Computed values

triclinic C8H12N4 in #2, uniaxial [001] strain of +2.4% by r²SCAN+D3(BJ) (remark: doubtful) -> electron effective mass 4.13 electron masses
monoclinic C12H6S6 in #15 by r²SCAN+D3(BJ) (remark: doubtful) -> electron effective mass 2.13 electron masses
orthorhombic Al4GeS10Zr in #38 by PBEsol (remark: doubtful) -> electron effective mass 0.74 electron masses
C2Cl4N3P in Cmcm by LDA -> electron effective mass 5.28 electron masses
Pb2CdZnO2S2 in P3m1 by rVV10 -> electron effective mass 0.35 electron masses
monoclinic C5H8N4O4 in #9 by rVV10 -> electron effective mass 4.30 electron masses
orthorhombic B2BaF10Sr in #44 by r²SCAN -> electron effective mass 0.56 electron masses
Ruddlesden-Popper strontium orthostannate in #139, pressure: 6 GPa by HSE06 -> electron effective mass 0.36 electron masses